First-principles data

Co3IrSc2 (No. 194) | DFT (r2SCAN) | E_form: -0.49 eV atom⁻¹
GaAl2P3 (Cc) | hybrid DFT (HSE06) | E_form: -0.66 eV atom⁻¹
GaLiMg2S4 (No. 121) | r2SCAN+rVV10 | E_form: -1.41 eV atom⁻¹
BiCu16Ga15S16Te16 (No. 1) | r2SCANh | E_form: -0.52 eV atom⁻¹
OSc3 (No. 182) | DFT (r2SCAN) | E_form: -1.57 eV atom⁻¹
B6Cr2Li (No. 191) | DFT (r2SCAN) | E_form: -0.36 eV atom⁻¹
CLa2 (No. 166) | DFT (PBEsol) | E_form: -0.12 eV atom⁻¹
AuRu2Y3 (No. 123) | DFT (r2SCAN) | E_form: -0.56 eV atom⁻¹
Cd8Hg7OsSe8Te8 (No. 1) | r2SCAN+rVV10 | E_form: -0.31 eV atom⁻¹
GeIrZr (No. 62) | DFT (r2SCAN) | E_form: -0.97 eV atom⁻¹
LaIr2As2 (P4/nmm) | r2SCAN+rVV10 | E_form: -0.90 eV atom⁻¹
MgCd3S4 (P-43m) | hybrid DFT (HSE06) | E_form: -0.97 eV atom⁻¹